## wurtzite AlN with silicon substituted on 6.25% of cation sites and a compensating cation-vacancy concentration of 2.08% of cation sites, ε = -1% (biaxial), (0001) film, Al44Si3N48 SQS supercell, collective wurtzite-to-wurtzite inversion via the layered-hexagonal geometry
DFT-r2SCAN results
remark: the same calculation in r2SCAN+rVV10 missed its lab check; real films switch at far lower fields
homogeneous-switching coercive field from the path's steepest slope, forward: 40.8 MV/cm
intrinsic coercive field from max. dE/dP along the path, backward switching: 40.8 MV/cm

## HfO2 (polar orthorhombic Pca2₁) doped with Al on 12.5% of the cation sublattice and charge-balanced by vacancies on 3.12% of O sites, uniform switching with polar-spacer interchange, (111) film, ε_biax = 0%, one quasirandom Hf28Al4O62 cell
r2SCAN+rVV10 results
remark: this method missed its lab check; a more distorted form of the stress-free polar phase is lower; another path to the same state is lower; real films switch at far lower fields
homogeneous-switching coercive field from the path's steepest slope, forward: 8.0 MV/cm
intrinsic coercive field from max. dE/dP along the path, backward switching: 10.9 MV/cm